First-principles data

crystal & space group & case & experiment & method & remark & result \\
\hline
CdZn4S2Te3 & R3m & - & - & DFT (PBEsol) & without LO-TO splitting & highest-frequency Γ mode without LO–TO splitting 319 cm-1 \\
CoSnGe & F-43m & - & - & SevenNet-0 (machine-learned potential) & - & highest zone-center phonon frequency of the computed cell 159.0 cm-1; formation energy referenced to the Fm-3m phases of CoSn2 and CoGe2 42.79 meV per atom \\
CdHg2Zn2Te5 & Imm2 & - & - & mBEEF & - & calculated band gap Eg 0.34 eV \\
Sr2GeO4 & P2_1/c & - & - & vdW-DF3-opt2 & - & mean atomic volume 14.9 Å³ per atom \\
KNaMg2Sn4O10F2 & C2/m & - & - & HSE06 hybrid DFT & - & mean atomic volume 16.0 Å³ per atom \\
Hf3Ge3N8 & R-3m & - & - & r2SCAN+D3(BJ)-ATM & without LO-TO splitting & highest-frequency Γ mode without LO–TO splitting 869 cm-1 \\
γ-P3N5 & Imm2 & at 4 GPa & P3N5 (amorphous): optical gap = 5.1 eV (film, approximate value) & HSE06 hybrid DFT & - & calculated band gap Eg 4.25 eV \\
TaZrSi & Fmmm & - & - & PET-OMAD-S (machine-learned potential) & - & mean atomic volume 17.1 Å³ per atom \\